Within r²SCAN, YCd2PO6 (R-3, no. 148) is found to have a lowest optical phonon at the zone centre (negative if imaginary) of 71.20 cm⁻¹, a mean electronic relative permittivity of 4.302, a long-wavelength refractive index (mean over directions) of 2.074 and a birefringence (extraordinary less ordinary index) of -0.057.